r²SCAN on HSE06 geometries predicts that S on N's site next to S on N's site in wurtzite AlN (space group P63mc) (charge -1, spin 1/2, about Cs symmetry, nucleus: N with 4 Al at 1.83 to 1.89 Å, 1.89 Å from the atom with the most spin, mean of 2 alike) has a ¹⁴N quadrupole coupling constant e²qQ/h of -0.55 MHz and a spin density integrated over the atom's Voronoi cell of 0.056 electrons.